DFT results

ordered TlYTe1.5Se0.5 (space group P3m1) was studied in r2SCAN+rVV10, where its DOS effective mass md* of the conduction band equals 2.6 m_0, its conduction-band effective DOS at 300 K equals 1.1e+20 cm⁻³, its energy separation to the next conduction band equals 0.15 eV, its hole mass equals 0.26 m_0, its valence-band density-of-states effective mass equals 0.26 m_0 and its hole effective density of states (Nv) at 300 K equals 3.4e+18 cm⁻³.
C13H17NO4S (space group P21) was studied in r2SCAN+rVV10 shifted to the HSE06 gap, where its static refractive index n(0) equals 1.67, its ε∞ equals 2.78, its real refractive index (589 nm) equals 1.69, its Δn (long-wavelength limit) equals 0.144, its Δn at 589 nm equals 0.163 and its Abbe number Vd equals 36.